Calculated properties

* rhombohedral Cr₃Ta₄C₇ (R3, #146), spins up-up-down: DFT (LDA) (remark: doubtful) magnetic moment per atom 0.00 Bohr magnetons per atom
* tetragonal CoMnYGe₂ (I-4m2, #119): DFT (PBEsol) magnetic moment per atom 0.48 Bohr magnetons per atom
* rhombohedral Ag₂Co₃Mo₂ (R3m, #160), on the lattice of Ti2Co3Ag2: DFT (PBEsol) magnetic moment per atom 0.41 Bohr magnetons per atom
* rhombohedral V₂TaZrO₆ (R3, #146): DFT (r2SCAN) magnetic moment per atom 0.50 Bohr magnetons per atom